DFT results

According to r²SCAN, RhB8 in P-3m1, trigonal has a net magnetic moment μ of 0.00 μB per atom.
According to HSE, InBrF2 in Imma, orthorhombic has a theoretical direct band gap of 1.80 eV.
At the r²SCAN level, Y2FeB6 in Pbam shows a heat of formation of -0.60 eV/atom.
At the r²SCAN level, Ta5S2 in I4/mmm shows a rigidity modulus of 53 GPa and a modulus of elasticity of 132 GPa.
According to r2SCAN+rVV10, SrAu2BiSb in P2_1/m, monoclinic has a rigidity modulus of 21 GPa and a modulus of elasticity of 58 GPa.
According to r2SCAN+U, Ca11Co8PdGe12O48 in C2 has a rigidity modulus of 67 GPa and a modulus of elasticity of 174 GPa.
At the HSE level, TlInTeO6 in Cmmm, orthorhombic shows a theoretical bandgap of 1.01 eV.
At the r2SCAN+rVV10 level, Be2SnSiAs4 in Pc shows a bulk modulus of 77 GPa.
At the r²SCAN level, Hf2Pt3In2 in I4/mmm, tetragonal shows a net magnetic moment μ of 0.00 μB per atom.
At the r²SCAN level, TlAl7W12O48 in P1, triclinic shows a heat of formation of -2.49 eV/atom.
At the r²SCAN level, TeSeO4 in Ima2, orthorhombic shows a net magnetic moment μ of 0.00 μB per atom.
According to r²SCAN, CrZr15O6N18 in R3, rhombohedral has a heat of formation of -2.08 eV/atom.